## CoPd3Ni4 in Pm, #6
PBEsol results
density of states within about 0.4 eV of the Fermi level: 1.352 states/eV per atom
spin polarisation near the Fermi level: -62.67 %
largest spin moment on one atom: 1.935 μB

## Ba2SiS4 in P21/m, neutral Li interstitial, 28-atom cell, from the pure elements
vdW-DF-C09 results
remark: doubtful: it includes the strain energy of another functional's geometry
formation energy: 0.56 eV

## Cs2AgAuCl2Br4 in I4/mmm, #139, (100) surface plane, 3.8 Å slab
HSE06 results
ionization potential: 6.89 eV

## LiFeAl2O6 in C2/m, (010) surface, 16.8 Å film
HSE06 results
remark: not the ground state
largest spin moment on one atom: 2.843 μB

## Ge2N2S in Cmc2_1, #36
LDA results
formation energy: -0.31 eV per atom

## GeO2 in C2/c, #15
r²SCAN results
formation energy: -1.76 eV per atom
experimental value: GeO2 (amorphous): formation enthalpy = -128.3 kcal/mol (298 K, glass)

## CaPdZn2Ge in C2, #5, Al dopant on a Zn site (AlZn) (5-fold site), substituted fraction x = 1/10
SevenNet-l3i5 (machine-learned potential) results
substitution energy: -0.36 eV

## Rh2PtAl in I-4m2, #119, Ge dopant on an Al site (GeAl), substituted fraction x = 1/8
BEEF-vdW results
density of states within about 0.4 eV of the Fermi level: 1.020 states/eV per atom

## RbKPtTe2 in Imm2, #44, (100) surface plane, 8.0 Å slab
TM results
remark: doubtful: it includes the strain energy of another functional's geometry
surface energy: 0.76 J/m²

## SrCaRuCuO6 in R3
SevenNet-l3i5 (machine-learned potential) results
elastic constant C11: 142.3 GPa
elastic constant C12: 97.93 GPa
elastic constant C13: 40.10 GPa
elastic constant C33: 111.3 GPa
elastic constant C44: -1.37 GPa
highest zone-centre vibration of the computed cell: 584.9 cm⁻¹

## CuAsO4 in I4_1md, #109, (110) surface plane, 4.5 Å slab
v2-sregTM results
ionization potential: 8.18 eV

## Ca2PdIn in P4/mmm, (110) surface, 7.4 Å film
r²SCAN results
mean distance to the nearest neighbour: 3.068 Å
distance between the film's outermost nuclei: 5.219 Å
shortest distance between two atoms: 2.863 Å

## Rb3Mn2Br7 in I4/mmm, #139, (001) surface plane, 13.6 Å slab
HLE16 results
remark: not the ground state
electron affinity: 3.80 eV

## β-As2Te3, Pb dopant on an As site (PbAs), substituted fraction x = 1/14
r²SCAN+D3(BJ) results
lattice constant a: 4.072 Å
lattice constant c: 30.09 Å
mean distance from the doped site to its 6 nearest neighbours: 3.136 Å
change in volume per atom: 2.397 %

## VMoNbS6 in Cm, #8, two-dimensional crystal, 2-layer
rVV10 results
density of states within about 0.2 eV of the Fermi level: 0.459 states/eV per atom

## Hf4ZnN2S in P-6m2, #187, Se dopant on a N site (SeN), substituted fraction x = 1/8
MACE-MPA-0 (machine-learned potential) results
substitution energy: 3.37 eV

## MgCuP in P6_3mc, #186, (11-20) surface plane, 3.9 Å slab
r²SCAN+rVV10 results
ionization potential: 4.05 eV

## MgPdF4 in Cmmm, #65
PBEsol results
density of states within about 0.2 eV of the Fermi level: 0.808 states/eV per atom

## VRh in P4/mmm, Mo substituting for V, 1 in 16
HSE06 results
density of states within about 0.4 eV of the Fermi level: 0.705 states/eV per atom

## TaWMo4RuIr in Pmm2, #25
PET-OMat-S (machine-learned potential) results
shear modulus (Hill average): 98.88 GPa
Young's modulus (Hill average): 262.6 GPa
highest zone-centre vibration of the computed cell: 258.3 cm⁻¹
energy of mixing from W2Mo4RuIr and Ta2Mo4RuIr in the Pmmm structure: -0.469 meV/atom
Poisson's ratio (Hill average): 0.328
longitudinal speed of sound in a polycrystal: 5.310 km/s

## Rh5Zn4Si in P4/mmm, #123, (110) surface plane, 6.2 Å slab
SevenNet-0 (machine-learned potential) results
surface energy: 1.71 J/m²

## La4InGa2 in R-3m, #166, (10-11) surface plane, 8.9 Å slab
HSE06 results
density of states within about 0.2 eV of the Fermi level: 0.592 states/eV per atom

## Ca8Y in I4/mmm, #139, neutral Y-on-Ca antisite (YCa) (next to 10 Ca and 2 Y), supercell of 27 atoms, under calcium-rich conditions
SevenNet-l3i5 (machine-learned potential) results
formation energy: -0.13 eV

## UO2F2 in R-3m, #166, two-dimensional crystal, 4-layer
r²SCAN+rVV10+SOC results
ionization potential: 8.98 eV